DFT results

Crystal	Space group	System	Method	Remark	Result	expt.
Au2CuAl3	P-3m1	-	DFT-HSE06	-	computed energy gap 0.00 eV	-
Ni3Se4O2	R3	-	DFT (LDA)	-	bulk elastic modulus 108 GPa	-
VPd3	R-3m	-	AM05	-	density of states within about 0.4 eV of the Fermi energy 1.051 states/eV per atom; spin polarisation in the vicinity of the Fermi level 75.16 %; highest spin moment of any atom 1.294 μB	-
CsSnTe3	P-1	-	DFT-PBEsol	-	bulk elastic modulus 12 GPa	-
Ti3Cu2	I4/mmm	-	PET-OMat-S (machine-learned potential)	-	elastic modulus C44 85.59 GPa; νH 0.317; longitudinal sound speed in the polycrystalline material 5.554 km s⁻¹; vt (polycrystal) 2.874 km s⁻¹; Debye temperature (elastic) 389.0 K	Cu0.4Ti0.6 (alloy, amorphous): Debye temperature = 306 K (calorimetric, melt-spun ribbon, from low-temperature T^3 term, pulse calorimetry)
Co2AlSi	Fm-3m	+1.6% biaxial strain in the (110) plane, other dimensions held	DFT-HSE06	-	total magnetic moment per atom 0.37 μB/atom	-
ordered Mg0.5Cd0.25Zn0.25Se	P-42m	-	PBEsol+U	-	bulk elastic modulus 52 GPa	-
Sn2PbO6	Cm	-	DFT-HSE06	-	computed energy gap 2.23 eV	-
ScTiZr6Cu4	I4mm	(001) biaxial strain, ε = -1.2%	DFT-r2SCAN	-	strain along the (001) plane normal 1.407 %	-
Y2Zn	I4/mcm	-	DFT-PBEsol	-	ΔEf -0.16 eV atom⁻¹	-
BaSrCdAs2	Cmc21	-	PET-OMAD-S+D3(BJ) (machine-learned potential)	-	ΔEf -0.99 eV atom⁻¹	-
Y2AsN	P4/mmm	-	DFT (LDA)	-	lowest zone-center optical phonon frequency (negative if imaginary) -167.0 cm^-1	-
wurtzite gallium nitride	P63mc	(10-10) biaxial strain, ε = +3%	WC	-	lowest zone-center optical phonon frequency (negative if imaginary) 132.6 cm^-1	-
ordered AgZnAl0.5Ga0.5Se3	P1	-	DFT-PBEsol	-	computed lowest direct band-gap energy E_dir 0.288 eV	-
eta-AuSn4	Ccce	-	optB88-vdW	-	density of states within about 0.4 eV of the Fermi energy 0.449 states/eV per atom	-
chalcopyrite-type zinc tin phosphide	-	under uniaxial strain of +1.5% in the [110] direction	DFT-PBEsol	-	volume per atom 22.4 Å3/atom	-
NaAgCdSnO4	I-4	-	vdW-DF3-opt1	doubtful: the gap is so narrow that the bands may be crossed or inverted	computed lowest direct band-gap energy E_dir 0.234 eV	-
Mn2FeSn	F-43m	-	DFT-r2SCAN	-	density of states within about 0.2 eV of the Fermi energy 1.096 states/eV per atom; Fermi-surface average of vF 2.579 10⁵ m/s; spin polarisation in the vicinity of the Fermi level -63.09 %; highest spin moment of any atom 3.655 μB	-
SrCuSeF	P4/nmm	-	DFT-HSE06	-	lowest zone-center optical phonon frequency (negative if imaginary) 63.27 cm^-1	-
ordered Co2Si0.5Ge0.5	P4/mmm	-	DFT (LDA)	doubtful	spin polarisation in the vicinity of the Fermi level -37.74 %; highest spin moment of any atom 0.388 μB	-
La2Sc3P4As	Imm2	+2.4% biaxial strain in the (010) plane	CHGNet 0.3.0 (machine-learned potential)	without LO-TO splitting	ω_max(Γ) 243 cm^-1	-
V2Mn3Al	P4/mmm	-	r2SCAN+rVV10	doubtful	density of states within about 0.2 eV of the Fermi energy 0.452 states/eV per atom; spin polarisation in the vicinity of the Fermi level 25.74 %; highest spin moment of any atom 3.150 μB	-
InGaSe3	Cmc21	-	r2SCAN+D3(BJ)	-	CBM effective mass 0.15 m0	-
Y3Au2Ag	P4/mmm	-	PET-MAD-S 1.6 (machine-learned potential)	-	elastic modulus C44 30.77 GPa; νH 0.325; longitudinal sound speed in the polycrystalline material 3.553 km s⁻¹; vt (polycrystal) 1.808 km s⁻¹; Debye temperature (elastic) 210.7 K	-
VGaF6	R-3	on the lattice of NiGaF6	CHGNet 0.3.0 (machine-learned potential)	-	lowest zone-center optical phonon frequency (negative if imaginary) 115.9 cm^-1	-
Pt4Zn	I4/m	-	DFT-HSE06	-	bulk elastic modulus 232 GPa	-
HfSiO4 (hafnium silicate)	P63mc	at the lattice parameters of TiSiO4	MACE-MPA-0 (machine-learned potential)	-	lowest zone-center optical phonon frequency (negative if imaginary) -234.9 cm^-1	-
HfZrN	Pmn21	-	DFT-r2SCAN	-	ΔEf -1.37 eV atom⁻¹	-
rhombohedral nickel trifluoride	R-3c	-	DFT (LDA)	-	total magnetic moment per atom 0.25 μB/atom	-
AuIn2	Fm-3m	-0.8% uniaxial strain along [111]	PBEsol+SOC	-	lowest zone-center optical phonon frequency (negative if imaginary) 119.1 cm^-1	-
Cu3Co	R-3m	-	DFT-HSE06	-	density of states within about 0.2 eV of the Fermi energy 0.326 states/eV per atom; spin polarisation in the vicinity of the Fermi level -12.68 %; highest spin moment of any atom 2.028 μB	-
ordered Sn0.25Si0.75	R-3m	(0001) biaxial strain, ε = -3%	DFT-r2SCAN	without LO-TO splitting	ω_max(Γ) 493 cm^-1	-